DFT results

compound & case & method & remark & result \\
\hline
clean (0001) surface of ruthenium & reaction HfCp(NMe2)3 → C11H22HfN3* + H* (by C-H scission; HfCp(NMe2)3 = (cyclopentadienyl)tris(dimethylamido)hafnium) at a full inhibitor layer of trimethoxy(propyl)silane (bound by Si(nPr)(OMe)3 → SiC6H15O3* + ½ H2; 1.9 per nm²), lateral cell area: 1.57 nm² & optB88-vdW//r2SCAN+rVV10 & not checked against measurements; the inhibitors move aside, over an unknown barrier & reaction energy to the adsorbed products, relative to the separated reactants 0.51 eV \\
SiOCH, modeled as methylated amorphous SiO$_{2}$ with 2.8 Si-CH$_{3}$ and 1.4 OH per nm² & reaction O-H* + MoOCl4 → O-MoOCl3* + HCl, lateral cell area: 1.45 nm² & ωB97M-V//r2SCAN+rVV10 & not checked against measurements; one patch of a glass that a learned potential made; the slab may have a lower form & reaction energy to the adsorbed products, relative to the separated reactants -0.61 eV; reaction energy to the fully separated products, referenced to the separated reactants -0.36 eV; E$_{des}$ of the gaseous product 0.25 eV \\
reaction CO2* → CO* + O* on Al/Ni-terminated NiAl(110) precovered with 8.5 CO per nm² & simulation cell of 0.94 nm² in the surface plane & optB88-vdW//rev-vdW-DF2 & not checked against measurements; the surface itself rearranges & reaction energy relative to isolated adsorbed species, without coadsorbate interactions -0.47 eV \\
reaction ScCl* → Sc* + Cl* on Al/Sc-terminated Al3Sc(111) precovered with 13.8 Al per nm² & simulation cell of 1.16 nm² in the surface plane & r2SCAN+rVV10//rev-vdW-DF2 & this method puts whole depositions too far uphill & reaction energy relative to isolated adsorbed species, without coadsorbate interactions 1.38 eV \\
SiHOCH$_{3}$* → CH$_{3}$O* + SiH* on HfSi(210) (Si-term., b < c < a) & - & rev-vdW-DF2 & not checked against measurements & reaction energy relative to isolated adsorbed species, without coadsorbate interactions 0.12 eV \\
elementary step CCCHCHCC* + O* → CCCHCCC* + OH* on Mo(321) & - & rev-vdW-DF2 & not checked against measurements & reaction energy relative to isolated adsorbed species, without coadsorbate interactions 0.86 eV \\
SiH$_{3}$Cl* ⟶ SiH$_{3}$* + Cl* at the Si-terminated (011) facet of IrSi (lattice constants b < a < c) & - & optB88-vdW//rev-vdW-DF2 & not checked against measurements & reaction energy relative to isolated adsorbed species, without coadsorbate interactions -1.47 eV \\
(2×1)-reconstructed Si(100) carrying one H on every dimer atom & etch step F2(g) → F (on a further Si and a further Si) + F (on its neighbour Si), with the surface's Si-Si parted (the first reaction of F2 near the Si-Si back bond of (*Ge)(*Si)(*SiH)SiH; Ge in place of one of the site's Si neighbours), lateral cell area of 1.18 nm² & HSE06-D3(BJ)//r2SCAN+rVV10 & not checked against measurements & ΔE$_{rxn}$ (separated reactants → product) -5.35 eV \\
elementary step CH$_{2}$CHC(O)CHCHCHCH* + O* → CH$_{2}$CHC(O)CHCHCHC* + OH* on Ni(111) & - & optB88-vdW//rev-vdW-DF2 & not checked against measurements; close to its periodic image, so may depend on the cell's size & reaction energy relative to isolated adsorbed species, without coadsorbate interactions 0.20 eV \\
elementary step CCN* → CN* + C* on CoSi$_{2}$(111) with Si termination & - & r2SCAN+rVV10//rev-vdW-DF2 & not checked against measurements; the surface itself rearranges & reaction energy relative to isolated adsorbed species, without coadsorbate interactions 0.67 eV \\
amorphous Si3N4 with 4.3 NH2 and 4.3 NH per nm² & reaction N-H* + MoO2Cl2 → N-MoO2Cl* + HCl at a full inhibitor layer of hexafluoroacetylacetone (enol) (bound by Hhfac + NH2* → C5HO2F6* + NH3; 1.7 per nm²), less one molecule per cell,, 1.16 nm² cell & r2SCAN+rVV10 & not checked against measurements; its edge-sharing tetrahedra may be unusually reactive; one patch of a glass that a learned potential made; the slab has a lower form & reaction energy to the fully separated products, referenced to the separated reactants -0.15 eV \\
bond scission in Ta(HBr)NBr$_{4}$* to give TaNBr$_{4}$* and HBr* on the N-terminated ε-TaN(10-11) slab & - & RPBE//rev-vdW-DF2 & this method puts whole depositions too far uphill & reaction energy relative to isolated adsorbed species, without coadsorbate interactions -1.68 eV \\